Within PBE0, In₂GaAlSb₂As₂ (space group #25) (remark: doubtful: it includes the strain energy of another functional's geometry) is found to have an In₂GaAlSb₄–In₂GaAlAs₄ mixing energy (Pmm2 endmembers as reference) of 29.30 meV per atom.

Within PBEsol, the ordered Cd₀.₅Hg₀.₅Te(11-20) surface (space group #156) (9.2 Å thick layer) is found to have a surface energy γ of 0.19 J m-2.